formula  symmetry  case  theory  remark  result
In-Ga-Zn oxide (amorphous, 2:3:1 metal atomic ratio)  -  Zn atom (bonded to 5 O; 3.48 Å from the defect) at interstitial H (charge +1; as a hydroxyl; nearest metals Ga at 2.4 Å, Ga at 2.5 Å, Ga at 2.8 Å, Ga at 2.8 Å and In at 3.2 Å)  r2SCAN meta-GGA  not checked against measurements; a learned potential made the glass; without the cell's charged background, about 0.2 eV higher per unit of positive charge; with the core hole its sign may differ  initial-state ΔBE(Zn 1s) vs. the Zn mean in the defect-free film 0.02 eV; ΔEB(Zn 1s, initial state) with respect to the same site in the defect-free cell 0.12 eV
amorphous HfO2 with 6.7 OH per nm²  -  reaction O-H* + HfCp(NMe2)3 → O-Hf(C5H5)(NMe2)2* + HNMe2 (HfCp(NMe2)3 = (cyclopentadienyl)tris(dimethylamido)hafnium) at a full inhibitor layer of bis(dimethylamino)dimethylsilane (bound by SiMe2(NMe2)2 + H* → SiC4H12N* + C2H7N; 1.7 per nm²), 1.19 nm² cell, gas at 10 Pa  transition-state theory on ωB97M-V//r2SCAN+rVV10  not checked against measurements; one patch of a glass that a learned potential made; with estimated vibrations  activation energy of the reaction from the adsorbed state, from the local Arrhenius slope at 250 °C 1.65 eV; lg(k/s⁻¹) for the reaction starting from the adsorbed state, 250 °C -7.8; log10 of the reactive uptake coefficient at 250 °C -19.0
pristine copper (111) substrate  -  Mo atom (in Cl2Mo; bonded to 2 Cl, and to 4 Cu of the surface) of the adsorbed product of the step MoCl3* → MoCl2* + Cl* (earlier: MoCl5 dissociates at its bond to Cl, then the fragment gives Cl to the face), at a coverage of 1.14/nm²  r2SCAN ΔSCF on r2SCAN+rVV10 geometries  its lab check passed, but had no case like this; its calibration, in a metal, may not carry over; the product may have lower forms; about the mean of a spin-split line; less sure for a transition metal in a compound  Mo 3d5/2 core-level binding energy relative to EF (calibrated against one experimental peak) 227.52 eV
aqueous oxidation of the Si-As bond of SiH2(OH)-AsH2 (a cluster model of arsenic-doped silicon) by peracetic acid  -  microsolvated by 3 additional H2O, c(etchant) = 1 mol/L, oxidation in multiple steps  PBE0-D3(BJ)/SMD//B3LYP-D4  this method missed its lab check  free energy of the pre-reaction complex with respect to the isolated reactants at 25 °C 16.3 kJ/mol; Gibbs energy of the first transition state relative to the separated reactants (As-O forms and O-O breaks, 25 °C) 73.3 kJ/mol; Gibbs energy of the first intermediate relative to the separated reactants (with the bond whole after the oxidant has split, 25 °C) -236.6 kJ/mol; relative free energy of TS2 at 25 °C (Si-O bond formation, separated reactants taken as zero) -220.1 kJ/mol; Gibbs energy of the second intermediate relative to the separated reactants (adduct after the oxidant has split, 25 °C) -244.7 kJ/mol; G(TS3, Si-As breaking) − ΣG(isolated reactants) at 25 °C -226.9 kJ/mol
ZnO  P6₃mc  (0001) intrinsic stacking fault with ...ABABCBCB... stacking, ε∥ = +2% (biaxial, in-plane, tension positive)  LDA on r2SCAN geometries  not checked against measurements  planar fault energy 40.1 mJ/m²
two-atom system of uncharged Sc and Ru in free space  -  lowest state found, head-on (180° c.m. scattering), c.m. energies  scalar-relativistic PBE0  not checked against measurements  classical turning point at 1000 eV 0.582 Å; classical turning point at 3000 eV 0.3997 Å
polar orthorhombic (Pca21) ZrO2 with Gd on 6.25% of the cation sites, Sc on 6.25% of the cation sites and compensating vacancies on 3.12% of the O sites  -  stress-free, one quasi-random Zr28Gd2Sc2O62 cell  DFT (PBEsol)  a more distorted form of the stress-free polar phase is lower  direction-averaged clamped-strain static permittivity 27.6; clamped static relative permittivity along a (long axis) 22.7; static relative permittivity εr along the b axis at constant strain 27.5; static k value along the polar c axis at fixed strain 32.6
Zr(NMe2)4 adsorbed on dried amorphous SiO2, with strained, exposed Si and 1.4 free OH per nm²  -  coverage 0.69 per nm², intact  HSE06-D3//r2SCAN+rVV10  the same calculation in r2SCAN+rVV10 missed its lab check; one small patch, and a learned potential made the glass; the surface is metastable, as it has a lower form  ΔE_ads (negative means binding) -3.93 eV
non-crystalline SiCN hydrogenated to 39 at.% H (cell formula Si₃₆N₂₂C₂₈H₅₄)  -  reaction Si-H + HF → Si-F + H2 of one molecule with one Si-H bond, at one 1.5 Å bond picked for a low transition state, with the attacked Si bonded to 1 H, 2 N and 1 C, and the leaving H to 1 Si, at the transition state  r2SCAN+rVV10  the glass is a bond-switching model; the highest of 2 saddles  imaginary-mode wavenumber with the rest of the host held rigid 205 cm⁻¹; Si–H distance for the scissile bond (attacked to departing atom) 2.70 Å; distance between the attacked Si and the F of the molecule 3.78 Å; separation between the incoming molecule's F and the transferred H 2.10 Å; separation between the leaving and transferred hydrogen atoms 0.76 Å
CF3CHCHC(CF3)O adsorbed on Al-terminated θ-CuAl2(001)  -  -  detailed balance with unit sticking on RPBE//rev-vdW-DF2  the same calculation in rev-vdW-DF2 missed its lab check on binding energies  base-10 logarithm of the desorption rate constant in s⁻¹ at 200 °C 0.8; base-10 logarithm of the desorption rate constant in s⁻¹ at 300 °C 4.1; base-10 logarithm of the desorption rate constant in s⁻¹ at 400 °C 6.4
low-density amorphous InGaZnO₄ (5.24 g/cm³)  -  Ga atom (bonded to 4 O at 1.81 to 1.87 Å), melt-quench model no. 6, without defects  HSE06 on r2SCAN geometries  such values missed their lab check; a learned potential made the glass  ⁷¹Ga quadrupole coupling constant (C_Q) -12.8 MHz
tetragonal P42/nmc Hf₀.₅Zr₀.₅O₂ with Si substituting 6.25% of the cations  -  Hf₁₅Zr₁₅Si₂O₆₄ SQS supercell, one configuration, matched to the polar phase's (111) plane at 0% biaxial strain, own lowest-energy orientation  DFT (PBEsol)  not checked against measurements; the tetragonal cell is distorted, and is tetragonal only on average  shortest axis of the pseudocubic unit cell 5.037 Å; second-longest pseudocubic lattice parameter 5.062 Å; longest edge of the pseudocubic cell 5.232 Å
gas-phase dissociative electron attachment e⁻ + SnH3Ph → SnH3 + Ph⁻  -  -  B2GP-PLYP-D3(BJ)//ωB97X-D3(BJ)  not checked against measurements  thermodynamic energy threshold E_thr at 0 K 2.33 eV
one Li atom on a free-standing trigonal-prismatic (1H) WS₂ monolayer with two adjacent S top-bottom pairs missing  -  at the saddle point for penetration through the sheet  r2SCAN+rVV10  the top is a crossing of two electronic states  distance of the atom from the monolayer mid-plane 0.00 Å; Li Bader charge 0.82 e; Li magnetic moment (Hirshfeld) 0.06 μ_B; M_tot 1 μ_B; d_min(Li–W) 2.29 Å; d_min(Li–S) 2.47 Å
layered hexagonal (held flat) GaN with Ca on 8.33% of the cation sites and Ge on 8.33% of the cation sites  -  stress-free, one quasi-random Ga40Ca4Ge4N48 cell  DFT (PBEsol)  not checked against measurements  energy difference from the wurtzite phase, E − E_wurtzite 394.7 meV per formula unit
antiparallel bilayer of HfSe2 with its upper layer shifted 5/12 of the cell's long diagonal from AbC CbA stacking  -  at -4% biaxial strain, sites lettered from the bottom, anions in capitals, AbC AcB is at 1/3  r2SCAN+rVV10  not checked against measurements  energy difference relative to the AbC AcB stacking configuration 6.81 meV per unit cell; van der Waals gap (distance between facing atomic planes) 3.237 Å; out-of-plane potential difference (top minus bottom, in vacuum) 54.6 mV